Simulation summary

Co3Pd5 (103) surface (No. 123) by RPBE => surface energy 1.3 J/m²
Au5Sn2 (No. 15) by r²SCAN => volume 21 Å³ per atom
CrCd8Ge7P16 (I-4) by r2SCANh => calculated band gap 1.1 eV
CaPdZn (210) surface (No. 62) by r²SCAN => work function 3.2 eV
Zr3CuGa3 (Cmcm), (001) surface, sites: 2 by RPA, on RPBE's structures => adsorption energy of CO in the RPA -1.92 eV
Nd3Cu4Ge4 (121) surface (No. 71) by PBEsol => surface energy 1.3 J/m²
MnSc7In8Se16 (C2/m) by HSEsol => volume 24 Å³ per atom
Cu2FeGeSe4 (No. 121) by r²SCAN => density 5.48 g/cm³, energy above competing phases 13 meV/atom, cohesive energy 3.63 eV/atom; vs observed: density 5.47 g/cm³ (tetragonal, calculated from X-ray cell)
La12Y11ScO24(O2)12 (Cm) by r²SCAN => magnetic moment 0.0 μB per atom
Ba3TiIrO7 (Cmcm) by r²SCAN => formation energy -2.7 eV per atom
CoSn8 (No. 189) by r2SCAN+rVV10 => bulk modulus 55 GPa
Zr3C2 (No. 166), ISPIN = 1 by r²SCAN => volume 16 Å³ per atom
Y2Ir2Si (No. 15), H_i defect by r²SCAN => volume that one added H atom takes up 3.7 Å³, change of the cell's net moment with one H atom added 0.00 μB
NiGeO3 (R-3) by r2SCAN+U+rVV10 => volume 10 Å³ per atom
Ca7CdHf12O32 (No. 8) by r²SCAN => volume 14 Å³ per atom
ScInS2 (P63/mmc) by HSE06 => complexity factor of the holes in HSE06 1.5, hole mass in HSE06, in the lightest direction 0.14 mₑ, hole mass in HSE06, in the heaviest direction 0.67 mₑ, least vertical distance from the holes' band to the next, near its edge, in HSE06 1.39 eV, assured complexity factor of the holes in HSE06 1.5, assured density-of-states mass of the holes in HSE06 0.39 mₑ